Calculated properties

[DFT (r2SCAN)] Nb2RhAu2 (Immm): calculated energy gap = 0.0 eV
[hybrid DFT (HSE06)] NaPO3NH3 (P63): calculated energy gap = 7.1 eV
[hybrid DFT (HSE06)] monoclinic Cu2ZrSe3 (C2/m): calculated energy gap = 1.1 eV
[hybrid DFT (HSE06)] rhombohedral Mn3FeS6 (R-3): calculated energy gap = 0.0 eV